r2SCAN run on Cu1 Ir6 Rh5 [Immm, #71] finished: E_form = 0.03 eV per atom